We ran r2SCAN+rVV10 on ordered Hf0.5Ti0.5S3 (Pm) and found that its Hf RMS displacement per axis at 0 K is 0.031 Å, its Ti RMS displacement per axis at 0 K is 0.043 Å and its S RMS displacement per axis at 0 K is 0.052 Å.